optB88-vdW//rev-vdW-DF2 gives NH₂(ads) → NH(ads) + H(ads) on Al-terminated NiAl(100) (remark: the same calculation in rev-vdW-DF2 missed its lab check) an activation barrier from the adsorbed reactant of 1.28 eV.